Calculated properties

Calculations on TiW3 (P4/mmm) with DFT (r2SCAN) yield a crystallographic density D_x of 15.72 g/cm3, an average distance from each atom to its closest neighbor of 2.732 Å, a cell length a of 3.150 Å, a lattice constant c of 6.383 Å and an average of the 8 shortest interatomic distances from the Ti site of 2.757 Å. Calculations on Bi2S3 (bismuth sulfide) (R-3c) (+0.8% axial strain in the [0001] direction) with DFT-PBEsol yield a lowest optical-branch frequency at the BZ center (negative for an imaginary mode) of 44.24 cm⁻¹. Calculations on Hf2Ta3NbN6 (P-6m2) with DFT (r2SCAN) yield a D(E) averaged from about 0.4 eV below to about 0.4 eV above E_F of 0.263 states/eV per atom. Calculations on Al2GaN3 (P4/nmm) (under biaxial strain of +1.2% in the (110) plane) with DFT (r2SCAN) yield a lowest optical-branch frequency at the BZ center (negative for an imaginary mode) of 146.1 cm⁻¹, an average lattice thermal conductivity at 300 K of 17.58 W/(m K), an in-plane (⊥ c) lattice thermal conductivity at 300 K of 20.07 W/(m K), a κ_ph ∥ c at 300 K of 12.60 W/(m K) and a mean phonon thermal conductivity κ_ph at 300 K, excluding phonon-isotope scattering of 17.66 W/(m K).